Simulation summary

Calculations on AsTeSe3 [P21/m] with r2SCAN+rVV10 yield an EFG V_zz (As) of -5.01 ×10²¹ V/m², a (V_xx − V_yy)/V_zz at the As site of 0.35, a magnitude of C_Q(As) of 37.7 MHz, a highest NQR transition frequency for As of 19.2 MHz, an EFG V_zz (Te) of -58.7 ×10²¹ V/m² and a (V_xx − V_yy)/V_zz at the Te site of 0.03.
Calculations on VC2O6 [C2/c] with r2SCAN+U yield an EFG V_zz (V) of 4.98 ×10²¹ V/m², a (V_xx − V_yy)/V_zz at the V site of 0.16, a magnitude of C_Q(V) of 6.26 MHz, a highest NQR transition frequency for V of 1.34 MHz, an EFG V_zz (C) of 2.42 ×10²¹ V/m² and a (V_xx − V_yy)/V_zz at the C site of 0.56.
Calculations on Ga3Rh4Ni [Pmmm] with r²SCAN yield an EFG V_zz (Ni) of -6.61 ×10²¹ V/m², a (V_xx − V_yy)/V_zz at the Ni site of 0.12, a magnitude of C_Q(Ni) of 25.9 MHz and a highest NQR transition frequency for Ni of 13.0 MHz.
With r2SCAN+rVV10, we obtain for C18H13Br [P-1] an EFG V_zz (Br) of 73.8 ×10²¹ V/m², a (V_xx − V_yy)/V_zz at the Br site of 0.07, a magnitude of C_Q(Br) of 551 MHz and a highest NQR transition frequency for Br of 276 MHz.
Calculations on MnCu2BaBr8 [C2/m] with r2SCAN+U+rVV10 yield an EFG V_zz (Ba) of 7.22 ×10²¹ V/m², a (V_xx − V_yy)/V_zz at the Ba site of 0.81, a magnitude of C_Q(Ba) of 41.2 MHz, a highest NQR transition frequency for Ba of 22.8 MHz, an EFG V_zz (Cu) of -9.72 ×10²¹ V/m² and a (V_xx − V_yy)/V_zz at the Cu site of 0.88.
Calculations on Ba2PoF2 [I4/mmm] with r2SCAN+rVV10 yield an EFG V_zz (F) of 0.107 ×10²¹ V/m² and a (V_xx − V_yy)/V_zz at the F site of 0.00.
Calculations on Zr5RuRh2 [Pbam] with r²SCAN yield an EFG V_zz (Ru) of -2.71 ×10²¹ V/m², a (V_xx − V_yy)/V_zz at the Ru site of 0.16, a magnitude of C_Q(Ru) of 30.1 MHz, a highest NQR transition frequency for Ru of 8.99 MHz, an EFG V_zz (Rh) of -2.36 ×10²¹ V/m² and a (V_xx − V_yy)/V_zz at the Rh site of 0.37.
With r²SCAN, we obtain for CuFeV [Cmcm] an EFG V_zz (V) of 1.02 ×10²¹ V/m², a (V_xx − V_yy)/V_zz at the V site of 0.87, a magnitude of C_Q(V) of 1.28 MHz, a highest NQR transition frequency for V of 0.252 MHz, an EFG V_zz (Fe) of 0.42 ×10²¹ V/m² and a (V_xx − V_yy)/V_zz at the Fe site of 0.12.